Computed values

1. the reaction cyclo[C(CHCH)CHCHCHCHCH]* → cyclo[C(CHC)CHCHCHCHCH]* + H* on Mo(111): r2SCAN+rVV10//rev-vdW-DF2 (remark: the same calculation in rev-vdW-DF2 missed its lab check) forward activation barrier from the adsorbed reactant 0.50 eV
2. the aqueous equilibrium [La(HO2)(H2O)7]²⁺ + HO2⁻ ⇌ [La(HO2)2(H2O)5]⁺ + 2 H2O, ligand, in any protonation state: peroxide: PBE0-D3(BJ)/SMD//B3LYP-D4 with no outer waters (remark: the same calculation in ωB97M-V/SMD missed its lab check; the method's mean absolute error on like measurements is 8.8 log units) log10 of the complex formation constant at 25 °C 8.8
3. a-In–Ga–Zn–O with cation ratio In:Ga:Zn = 3:1:2, O atom (bonded to 2 In, 1 Ga and 1 Zn at 1.82 to 2.29 Å), defect-free, quenched sample 6: r2SCAN with semicore states (remark: such values missed their lab check; a learned potential made the glass) nuclear quadrupole coupling constant C_Q of ¹⁷O 3.50 MHz
4. the gas-phase dissociative ionization e⁻ + SbI2 → SbI + I⁺ + 2 e⁻: r2SCAN-D4//ωB97X-D3(BJ) (remark: not checked against measurements) thermochemical threshold at 0 K 12.46 eV
5. ZrO2 with the monoclinic P21/c structure and dual cation substitution by La (6.25%) and Ta (6.25%), clamped to the polar phase's (001) plane at 0% biaxial strain, in its own lowest orientation, one quasi-random Zr28La2Ta2O64 cell: r2SCAN+rVV10 (remark: not checked against measurements) εr^S (static, mean) 21.2, static εzz at fixed strain, z along the film normal, the long axis along z and the twofold axis normal to z 17.4, mean high-frequency relative permittivity 4.95, ε_min^S (static, smallest principal value) 17.0, intermediate principal static dielectric constant at constant strain 22.8, highest principal static relative permittivity at constant strain 23.7
6. gas-phase ion-pair formation e⁻ + Al(vinyl)2 → Al(vinyl)⁺ + C2H3⁻ + e⁻: ωB97M-V//ωB97X-D3(BJ) (remark: not checked against measurements) thermochemical threshold at 0 K 9.21 eV
7. extra Ba atom in organosilicate glass (SiCOH), CH2 bridge fraction 25%, Fermi level at mid-gap: DD-PBE0 on r2SCAN geometries (remark: not checked against measurements; the glass is a bond-switching model) stable charge state q 2 e
8. orthorhombic Al3 Ni1 (Pnma), stoichiometric crystal: RPBE + transition-state theory with r2SCAN vibrations (remark: the same calculation in r2SCAN missed its lab check on diffusion in compounds; leaves out a mechanism that could be faster; a lower path may exist) Arrhenius activation energy of the c-axis mass-transport diffusion coefficient of Al (not the tracer coefficient) at 300 °C 1.71 eV, lg D of Al parallel to c at 100 °C, mass-transport diffusivity rather than tracer diffusivity, D in cm² s⁻¹ -24.3, lg D of Al parallel to c at 300 °C, mass-transport diffusivity rather than tracer diffusivity, D in cm² s⁻¹ -16.3, lg D of Al parallel to c at 400 °C, mass-transport diffusivity rather than tracer diffusivity, D in cm² s⁻¹ -14.0
9. sinoite (disilicon dinitride oxide), Sn on the Si site (Sn(Si)), charge -1, spin 1/2, about C1 symmetry, nucleus: Sn with 1 O at 2.02 Å and 3 N at 2.05 to 2.11 Å, part of the defect and with the most spin: HSE06 (remark: this charge is never the stable one; the isotropic part lacks core polarization) a_iso(¹¹⁹Sn) -13049 MHz, A_dip(¹¹⁹Sn) (A∥ = A_iso + 2A_dip) -186 MHz
10. hydroxylated m-ZrO2(-111) with 4.5 bridging OH/nm², MoO2Cl2 adsorbed on a full inhibitor layer of acetylacetone (enol) (bound by Hacac + OH* → C5H7O2* + H2O; 3.0 per nm²), 1.33 nm² cell: transition-state theory on r2SCAN+rVV10 (remark: not checked against measurements; with estimated vibrations) activation energy for molecular desorption from the Arrhenius equation at 400 °C 0.86 eV, log10 of the pre-exponential factor for molecular desorption in s⁻¹ at 400 °C 18.6, lg(k_des/s⁻¹), molecular desorption, T = 250 °C 10.3, lg(k_des/s⁻¹), molecular desorption, T = 400 °C 12.2
11. Nb (Im-3m), C trapped at a vacancy, C next to 6 Nb, including the vacancy's formation, C taken from CH4 with release of H2: PBEsol on rescaled r2SCAN geometries (remark: not checked against measurements) solution energy E_sol excluding zero-point energy 2.96 eV, ZPE-corrected solution energy (ZPE from r2SCAN) 2.42 eV
12. adsorbate-free wurtzite ZnO(10-10), reaction ZnCl2(CH3CN)* + CH3CN(g) → ZnCl2(CH3CN)2* at a top Zn atom (originally bonded to 3 O), 1.34 nm² cell: HSE06-D3(BJ)//r2SCAN+rVV10 (remark: not checked against measurements; a state may be metastable) energy change on ligand uptake -0.47 eV
13. a Ga dangling bond (backed by three N) near the interface of Al2O3 on Al0.25Ga0.75N(0001), 0.9 Å into the Al0.25Ga0.75N from interface 1, the Ga face, (0001), of Al0.25Ga0.75N against Al2O3, total charge 0, reaction: Ga• + HF → Ga-F + H: HSE06 + transition-state theory with a kT/h prefactor (remark: one path at one site in one model; the released atom ends up bonded, not free; not checked against measurements) log10 of the reverse-reaction rate per second with zero-point vibrational energy correction, 125 °C 5.5, log10 of the reverse-reaction rate per second with zero-point vibrational energy correction, 400 °C 8.7
14. the gas-phase dissociative electron attachment e⁻ + Fe(C2H4)(CO)3 → Fe(C2H4)(CO)2⁻ + CO: B2GP-PLYP-D3(BJ)//ωB97X-D3(BJ) (remark: not checked against measurements; a ground state's spin is unsure; spin-contaminated) thermochemical threshold at 0 K 0.04 eV
15. β-Si3N4(10-10) with 4.5 NH2 and 4.5 NH per nm², etch step (*N)3Si(NH2) + HF(g) + HF(g) → (*N)2SiF(NH2) + *NH + HF(g) (HF breaking the Si-N back bond, with a second HF as the proton's relay), 1.32 nm² cell: r2SCAN+rVV10 (remark: the saddle covers only a later part of the step) Si-F distance at the transition state (a bond that the reaction forms) 2.24 Å, F-H distance at the transition state (a bond that the reaction forms) 0.98 Å, N-H distance at the transition state (a bond that the reaction forms) 1.03 Å, F-H distance at the transition state (a bond that the reaction breaks, shorter of two) 1.45 Å, F-H distance at the transition state (a bond that the reaction breaks, longer of two) 2.34 Å, silicon–nitrogen separation in the transition state for the bond that breaks 2.01 Å
16. lone Si atom on a substrate-free monolayer of hexagonal BN with one vacant N site, the relaxed defect's two sides differ, and one is called the upper, where it lands from below: RPBE-D3(0) on r2SCAN+rVV10 geometries total m_spin 1 μB
17. CH2CH(ads) → C2H2(ads) + H(ads) on Al-terminated Al3Ta(110): optB88-vdW//rev-vdW-DF2 (remark: the same calculation in rev-vdW-DF2 missed its lab check) forward activation barrier from the adsorbed reactant 1.05 eV
18. c-silicon, vacancy–S defect pair (v(Si)–S(Si)), charge -1, spin 1/2, about Cs symmetry, nucleus: Si with 3 Si at 2.36 to 2.43 Å, with the most spin, mean of 2 alike: PBEsol on HSE06 geometries (remark: not a gapped ground state in this method; sensitive to the k-mesh) local spin population from Voronoi analysis 0.097 electrons
19. the reaction CoH(PF3)4* → CoH(PF3)3* + PF3* on Al/Co-terminated CoAl(110): RPBE//rev-vdW-DF2 (remark: only an estimate, as no saddle converged; a reactant or product has no intact minimum; further bonds break past the saddle) transition-state energy relative to the gas-phase reactant 2.34 eV
20. an extra La atom in hydrogenated amorphous silicon, with 10% H, charge +2, Fermi level at mid-gap, mean over cells' lowest sites: DD-PBE0 on r2SCAN geometries (remark: not checked against measurements; a learned potential made the glass; charge or spin leaves the guest in some cells; an electronic state is unsure; the glass settled further in some cells) solution energy referenced to the isolated La atom -5.15 eV
21. elementary step NH3(ad) → NH2(ad) + H(ad) on acac-modified Ir(111) (ligand density 3.1 nm⁻²), 1.61 nm² cell, acac: acetylacetonate: harmonic transition-state theory on optB88-vdW//rev-vdW-DF2 (remark: the same calculation in rev-vdW-DF2 missed its lab check on clean surfaces' barriers; the layer has a lower arrangement that the search missed; the layer rearranges into a lower form than its reference; the search may have missed a lower arrangement of the layer) base-10 logarithm of the reaction probability per incident gas molecule at 300 °C, if not blocked by the layer -6.9
22. aqueous cleavage of the Si-O bond of Si(OPO(OH)2)(OSiH3)2-OSiH3 (a cluster model of SiO2) by HF2⁻, 3 further explicit waters, etchant at 1 mol/L, associative path: PBE0-D3(BJ)/SMD//B3LYP-D4 (remark: this method missed its lab check) reactant-complex free energy at 25 °C, referenced to the free reactants -22.8 kJ mol⁻¹, Gibbs free energy of the first transition state (Si-F bond formation and H transfer) relative to the separated reactants at 25 °C 12.5 kJ mol⁻¹, Gibbs free energy at 25 °C of adduct intermediate Int1 referenced to the infinitely separated reactants 2.0 kJ mol⁻¹, G(TS2, 2 H transfers) − G(separated reactants) at 25 °C 5.8 kJ mol⁻¹, ΔG(separated reactants → adduct Int2) at 25 °C 5.8 kJ mol⁻¹, Gibbs free energy of TS3 (Si-O bond cleavage) relative to the separated reactants at 25 °C 10.1 kJ mol⁻¹
23. hexagonal cobalt (Co) (P63/mmc), free-standing [2-1-10] NW (diameter 0.87 nm), 14 atoms per repeat: r2SCAN on rescaled PBEsol geometries Fermi-level DOS per atom 0.828 states/(eV atom)
24. the gas-phase ion-pair formation e⁻ + TeH(NMe2) → Te(NMe2)⁺ + H⁻ + e⁻: CCSD(T)//ωB97X-D3(BJ) (remark: not checked against measurements) thermochemical threshold at 0 K 9.17 eV